Calculated properties

| Compound | Space group | System | Functional | Largest spin moment on one atom [μB] |
|---|---|---|---|---|
| tetragonal Pr₂NBi(100) surface | P4/nmm | 4.6 Å film | EV93 | 1.937 |
| NiAl2O4 | Fd-3m | - | r2SCAN meta-GGA | 1.625 |